Simulation summary

## α-alumina (R$\bar{3}$c, rhombohedral), Cl–Cl complex (Cl$_{\mathrm{O}}$–Cl$_{\mathrm{O}}$), net charge 0 e
DFT-r2SCAN results
remark: such values missed their lab check, which had only other elements
initial-state Al 2p BE shift vs. pristine bulk (one atom, 4.0 Å from defect center): -0.88 eV

## rutile TiO2 with 1 Sn for Ti in 8 formula units, (101) film clamped to the lattice of MoO2, space group P1, the ideal rutile cell's axes, single domain at 0 K and fixed strain
r2SCAN+rVV10 with PBEsol's Born charges and ε∞ results
remark: this method missed its lab check; for one orientation of the dopants; the cell is polar, so this may be a frozen ferroelectric's response; undoped rutile TiO2 comes out much too soft
through-thickness large-signal dielectric constant κ for a ±1 MV/cm field swing: 120
out-of-plane induced polarization at 1 MV/cm (stiffer sense): 10.26 μC/cm²
energy stored per unit volume at a through-thickness field of 1 MV/cm of the stiffer polarity: 5.06 J/cm³

## WSe$_2$/MoSe$_2$/WSe$_2$ trilayer with AbA BcB CaC stacking (bottom to top), bottom-up stacking notation, uppercase anions, strained into a commensurate 1×1 cell
r2SCAN+rVV10 results
remark: not checked against measurements
lattice constant: 3.303 Å
WSe$_2$ layer biaxial strain: -0.01 %
MoSe$_2$ layer biaxial strain: 0.02 %
interlayer binding energy per unit area per interface: 21.64 meV/Å²
electrostatic potential jump from the vacuum below to the vacuum above: -96.4 mV
2D electric polarization along the upward surface normal: -0.854 pC/m

## lone O atom on a substrate-free monolayer of hexagonal BN with one vacant B site
transition-state theory on rev-vdW-DF2 on r2SCAN+rVV10 geometries results
remark: not checked against measurements; a lower path may be missing; only between two bound sites, not for getting free; leaving the opening costs more; rough, by a factor of ten or more; no tunnelling
log₁₀(k/s⁻¹) for through-sheet barrier crossing from the landing site at 25 °C: 4.2
log₁₀(k/s⁻¹) for through-sheet barrier crossing from the landing site at 400 °C: 9.0

## H adsorbed on clean Ge(100)-p(2×2) with tilted dimers, 6.3 atoms/nm², removal of one surface atom as GeH2(g), 1.28 nm² surface cell
r2SCAN+rVV10 results
remark: not checked against measurements; an upper bound
lowest-energy removal cost among the sites examined, any ligands taken off the surface: 5.28 eV

## the gas-phase ion-pair formation e⁻ + AlH2(OH2) → AlH2⁻ + H2O⁺ + e⁻
B2GP-PLYP-D3(BJ)//ωB97X-D3(BJ) results
remark: not checked against measurements
minimum energy thermochemically required for the reaction at 0 K: 12.14 eV

## 3C-SiC (F-43m) containing 3.0×10²¹ cm⁻³ of substitutional Sb_C (6.25% of the C sublattice), regularly spaced neutral dopants, constrained to the pristine r2SCAN cell, no SO coupling
HSE06 on r2SCAN geometries results
remark: this method missed its lab check
m*$_{opt}$ (electrons): 0.377 m0
unscreened plasma energy ħω_p: 3.32 eV

## PhMe adsorbed on Mo(110)
detailed balance with unit sticking on RPBE//rev-vdW-DF2 results
remark: the same calculation in rev-vdW-DF2 missed its lab check on binding energies
common logarithm of the desorption rate coefficient k$_{des}$ in s⁻¹ at 200 °C: 9.7
common logarithm of the desorption rate coefficient k$_{des}$ in s⁻¹ at 300 °C: 11.2
common logarithm of the desorption rate coefficient k$_{des}$ in s⁻¹ at 400 °C: 12.3

## amorphous SiO2 with 4.1 OH per nm², bis(cyclopentadienyl)dimethylhafnium adsorbed on a full inhibitor layer of butylphosphonic acid (bound by BuPO3H2 + OH* → PC4H10O3* + H2O; 3.4 per nm²), less one molecule per cell,, 1.45 nm² cell
ωB97M-V//r2SCAN+rVV10 results
remark: not checked against measurements; one patch of a glass that a learned potential made; the slab has a lower form
molecular ΔE$_{ads}$ (negative for binding): -0.93 eV

## gas-phase reaction BiMe3 + NH3 → BiMe2(NH2) + CH4
transition-state theory on CCSD(T)//PBE0-D3(BJ) results
remark: not checked against measurements; the barrier from the reactants' complex may be much higher
log10 of the rate per molecule in s⁻¹ at a co-reactant partial pressure of 100 Pa and 200 °C: -17.4
log10 of the rate per molecule in s⁻¹ at a co-reactant partial pressure of 100 Pa and 300 °C: -13.7
log10 of the rate per molecule in s⁻¹ at a co-reactant partial pressure of 100 Pa and 400 °C: -11.2

## an adlayer of atomic N on Ir(111), 1.03 nm² cell
RPBE//rev-vdW-DF2 results
average formation energy per adsorbate at a coverage of 1.0 nm⁻², relative to gas-phase N$_2$: 0.10 eV
average formation energy per adsorbate at a coverage of 3.9 nm⁻², relative to gas-phase N$_2$: 0.19 eV
average formation energy per adsorbate at a coverage of 5.8 nm⁻², relative to gas-phase N$_2$: 0.37 eV
average formation energy per adsorbate at a coverage of 7.8 nm⁻², relative to gas-phase N$_2$: 0.57 eV
average formation energy per adsorbate at a coverage of 9.7 nm⁻², relative to gas-phase N$_2$: 0.78 eV
average formation energy per adsorbate at a coverage of 11.6 nm⁻², relative to gas-phase N$_2$: 0.98 eV

## amorphous InGaZnO$_4$ (a-InGaZnO$_4$), O atom (neighbours Zn at 1.90 Å (which has 3 O), Zn at 2.00 Å (4 O), Zn at 2.01 Å (4 O), In at 2.18 Å (6 O)), quenched, defect-free, sample ID 8, 1 eV broadening applied, energy calibrant: measured ZnO peak
r2SCAN with half a core hole results
remark: not checked against measurements; a learned potential made the glass
maximum cross-section σ$_{max}$ of the 1st of 3 O K-edge absorption peaks: 0.91 Mb
σ$_{abs}$ at O K-edge peak 2 of 3: 1.15 Mb
O K-edge XAS peak height (absolute cross section, 3rd of 3 peaks): 0.57 Mb